Y2MgVO6 (P21/c); r2SCAN+U; nearest neighbours (V–O) 1.88 Å; nearest neighbours (Mg–O) 2.06 Å; nearest neighbours (Y–O) 2.26 Å
hexagonal Ho7Rh3 (P6_3mc); r2SCAN; states at the Fermi level 0.55 per eV per atom
tetragonal LaZrCo (P4/nmm); r2SCAN; states at the Fermi level 0.91 per eV per atom
triclinic Ag7Zn3Al2 (P-1); r2SCAN; mean Bader basin volume (Ag) 19.3 Å³; mean Bader basin volume (Zn) 14.2 Å³; mean Bader basin volume (Al) 10.9 Å³